Computed values

α-cristobalite SiO2(101) with 4.9 single silanols per nm², band of the Si-O stretch of OH bonded to Si (mixed with the bend of OH bonded to Si; motion of the slab's own bonds; 5 modes per cell) at the reacting site before the step O-SiMe3* + MoO2Cl2 → O-MoO2Cl* + SiMe3Cl (earlier: SiMe3(NMe2) binds at O-H and loses NMe2 as HNMe2), 1.6 nm² cell; r2SCAN+rVV10 (remark: not checked against measurements); IR intensity per cell from the dynamic dipole normal to the surface: 430 km/mol